formula  system  method  remark  result
methylated a-SiO₂ representing SiOCH, with surface densities of 2.8 nm⁻² for Si-CH₃ and 1.4 nm⁻² for OH  reaction O-H* + Ta(NMe2)5 → O-Ta(NMe2)4* + HNMe2 (Ta(NMe2)5 = pentakis(dimethylamido)tantalum) at a full inhibitor layer of bis(dimethylamino)dimethylsilane (bound by SiMe2(NMe2)2 + H* → SiC4H12N* + C2H7N; 0.7 per nm²), 1.45 nm² periodic slab, gas held at 10 Pa  transition-state theory on optB88-vdW//r²SCAN+rVV10  not checked against measurements; from a constrained structure, not a true saddle; one patch of a glass that a learned potential made; the slab may have a lower form; with estimated vibrations  Arrhenius activation energy Ea with the adsorbed state as initial state, T = 250 °C 0.99 eV; log10 of the first-order rate constant for reaction of the adsorbed species, in s⁻¹, at 250 °C 4.3; log10 of the reverse rate constant in s⁻¹ at 250 °C 3.2; lg of the reactive collision probability at the surface at 250 °C -6.4
a-Si₃N₄ with 4.3 NH₂/nm² and 4.3 NH/nm²  reaction CHO2* + H2 → HCOOH + H* at a full inhibitor layer of HCOOH (bound by HCOOH + NH2* → CHO2* + NH3; 4.3 per nm²), 1.16 nm² periodic slab, gas held at 10 Pa  transition-state theory on r²SCAN+rVV10  this method missed its lab check on layers' densities and losses; its edge-sharing tetrahedra may be unusually reactive; one patch of a glass that a learned potential made; the slab has a lower form  Arrhenius activation energy Ea with the adsorbed state as initial state, T = 250 °C 1.97 eV; log10 A (s⁻¹), reaction from the adsorbed state, 250 °C 10.4; log10 of the first-order rate constant for reaction of the adsorbed species, in s⁻¹, at 250 °C -8.6; log10 of the reverse rate constant in s⁻¹ at 250 °C 3.1; lg of the reactive collision probability at the surface at 250 °C -21.6
amorphous Al₂O₃ surface with an OH density of 7.2 nm⁻²  reaction W(CO)6 → W(CO)5* + CO at a full inhibitor layer of (dimethylamino)trimethylsilane (bound by SiMe3(NMe2) + H* → SiC3H9* + C2H7N; 2.7 per nm²), less one molecule per cell,, 1.11 nm² periodic slab, gas held at 10 Pa  transition-state theory on optB88-vdW//r²SCAN+rVV10  not checked against measurements; one patch of a glass that a learned potential made; the slab has a lower form; with estimated vibrations  Arrhenius activation energy Ea with the adsorbed state as initial state, T = 250 °C 1.38 eV; log10 of the first-order rate constant for reaction of the adsorbed species, in s⁻¹, at 250 °C -2.1; log10 of the reverse rate constant in s⁻¹ at 250 °C 2.5; log10 of the rate coefficient for desorption of the gaseous product in s⁻¹ at 250 °C 12.3; lg of the reactive collision probability at the surface at 250 °C -11.5
clean (0001) facet of Ru  reaction Ru(EtCp)(dmpd) → C14H19Ru* + H* (by C-H scission; Ru(EtCp)(dmpd) = (2,4-dimethylpentadienyl)(ethylcyclopentadienyl)ruthenium) at a full inhibitor layer of 3-hexyne (bound by hexyne → C6H9* + ½ H2; 3.2 per nm²), less one molecule per cell,, 1.57 nm² periodic slab, gas held at 10 Pa  transition-state theory on r²SCAN+rVV10  not checked against measurements; an unconfirmed saddle; with estimated vibrations  Arrhenius activation energy Ea with the adsorbed state as initial state, T = 250 °C 0.98 eV; log10 A (s⁻¹), reaction from the adsorbed state, 250 °C 14.0; log10 of the first-order rate constant for reaction of the adsorbed species, in s⁻¹, at 250 °C 4.5; log10 of the reverse rate constant in s⁻¹ at 250 °C 8.2; lg of the reactive collision probability at the surface at 250 °C -9.4
amorphous HfO2 with 6.7 OH per nm²  reaction O-H* + RuCpEt(CO)2 → O-RuEt(CO)2* + CpH (RuCpEt(CO)2 = dicarbonyl(cyclopentadienyl)(ethyl)ruthenium), 1.19 nm² cell, gas at 10 Pa  transition-state theory on r²SCAN+rVV10  this method missed its lab check on sticking probabilities; a higher saddle may lie on the way; one patch of a glass that a learned potential made  Arrhenius activation energy Ea with the adsorbed state as initial state, T = 250 °C 1.24 eV; log10 A (s⁻¹), reaction from the adsorbed state, 250 °C 12.4; log10 of the first-order rate constant for reaction of the adsorbed species, in s⁻¹, at 250 °C 0.4; log10 of the reverse rate constant in s⁻¹ at 250 °C 7.8; lg of the reactive collision probability at the surface at 250 °C -8.8
bare W(110)  reaction Hf(MeCp)2Me(OMe) → C14H19HfO* + H* (by C-H scission; Hf(MeCp)2Me(OMe) = methoxo(methyl)bis(methylcyclopentadienyl)hafnium) at a full inhibitor layer of 3-hexyne (bound by hexyne → C6H9* + ½ H2; 3.4 per nm²), less one molecule per cell,, 1.48 nm² cell, gas at 10 Pa  transition-state theory on optB88-vdW//r²SCAN+rVV10  not checked against measurements; an unconfirmed saddle; with estimated vibrations  Arrhenius activation energy Ea with the adsorbed state as initial state, T = 250 °C 1.00 eV; log10 of the first-order rate constant for reaction of the adsorbed species, in s⁻¹, at 250 °C 1.1; log10 of the reverse rate constant in s⁻¹ at 250 °C 4.3; lg of the reactive collision probability at the surface at 250 °C -7.6